First-principles data

perovskite BaTiO3:Ca (3 Ca_Ba per 8 f.u.), disorder represented by one SQS, zero external stress, Pmm2 space group, a ≤ b ≤ c in pseudocubic notation
functional: DFT (PBEsol)
remark: not checked against measurements
lattice constant a: 3.895 Å
lattice constant b: 3.896 Å
lattice constant c: 4.056 Å
volume per formula unit: 61.55 Å³

(111) surface of iridium with 25% of its fcc hollows occupied by oxygen in a 2×2 superstructure, Cl atom (bonded to Si, and to Ir of the surface) of intact adsorbed SiCl4, surface concentration Γ = 0.98 nm⁻²
functional: r²SCAN+rVV10
remark: at best metastable, as a reacted form is lower
bond length Cl-Si: 2.07 Å
bond length Cl-Ir (to the surface): 2.70 Å
height above the adsorbate-free surface's top heavy atom: 1.5 Å

Mg-doped monoclinic HfO2 (P21/c) with Mg on 6.25% of cation sites and charge-compensating vacancies on 3.12% of O sites, coherent with the (111) plane of the polar phase at 0% biaxial strain, in its own most stable orientation, one SQS supercell (Hf30Mg2O62)
functional: HSE06 on r²SCAN+rVV10 geometries
remark: not checked against measurements; the monoclinic phase is strongly distorted
calculated band gap (counting any defect levels): 5.58 eV

gas-phase DEA channel Co(SiCl3)(CO) + e⁻ → Co(CO) + SiCl3⁻
functional: ωB97M-V//ωB97X-D3(BJ)
remark: not checked against measurements; spin-contaminated
thermochemical threshold energy at 0 K: 0.10 eV

post-reaction complex of the silylation MoO2F2 + SiHCl3 → MoO2(SiCl3)F + HF in the gas phase, in the singlet electronic state
functional: PBE0-D3(BJ)//ωB97X-D3(BJ)
remark: not checked against measurements
enthalpy at 298 K relative to the separated reactants: 76.3 kJ/mol

the aqueous conversion of [Cu(C7H5O2)(H2O)2] (T-shaped, singlet, ligand bound by 1 carboxyl O) to [Cu(C7H5O2)(H2O)3] (seesaw, singlet, ligand bound by 1 carboxyl O), balanced by liquid water; ligand, in any protonation state: benzoate
functional: ωB97M-V/SMD//B3LYP-D4 with no outer waters
remark: not checked against measurements
standard Gibbs energy change at 25 °C: 7.2 kJ/mol

amorphous InGaZnO4, O atom (bonded to 2 In and 2 Zn; to 2 In and 1 Zn without the defect; 2.55 Å from the defect) at an O vacancy holding two H (charge 0; as two H on metals; the missing O was bonded to 1 Ga and 3 Zn; nearest metals Zn at 1.7 Å, Zn at 1.9 Å, Zn at 2.5 Å, Ga at 3.1 Å and In at 3.4 Å)
functional: DFT (r2SCAN)
remark: not checked against measurements; a learned potential made the glass; with the core hole its sign may differ
initial-state O 1s binding-energy shift (relative to its element's mean in the defect-free film): 0.24 eV
initial-state O 1s binding-energy shift (relative to the same atom without the defect): -0.13 eV

(110)-oriented silicon in which every top surface atom carries one H atom, etch step (*Si)(*SiH)2SiH + HF(g) + H2O(g) → (*Si)(*SiH)2SiF + H2(g) + H2O(g) (HF replacing H, with H2O as the proton's relay), simulation box with 1.25 nm² in-plane area
functional: transition-state theory on HSE06-D3(BJ)//r²SCAN+rVV10 with a CCSD(T) cluster correction
remark: r2SCAN+rVV10 missed its lab check on barriers
log10 of the rate constant of crossing the barrier in s⁻¹ (from the adsorbed state, 25 °C): -15.6
log10 of the rate constant of crossing the barrier in s⁻¹ (from the adsorbed state, 250 °C): -4.7
log10 of the rate constant of crossing the barrier in s⁻¹ (from the adsorbed state, 600 °C): 1.0